| Crystal | Method | Remark | Ea for hopping on the upper terrace [eV] | Edge-diffusion activation barrier at the lower step edge (hop mechanism) [eV] | Hopping barrier for interlayer transport down the step, measured from the upper-edge site [eV] | ES barrier for descent by hopping, E_saddle(step) − E_saddle(terrace) [eV] | Step-edge exchange barrier for downward transport, referenced to the adatom at the upper edge [eV] | Ehrlich–Schwoebel barrier for exchange (step-descent saddle energy minus terrace saddle energy) [eV] |
|---|---|---|---|---|---|---|---|---|
| a single Pt adatom at a close-packed step of Ir(100) | PBEsol | the same calculation in r2SCAN+rVV10 missed its lab check on barriers | 1.064 | 0.813 | 1.283 | 0.138 | 1.691 | 0.546 |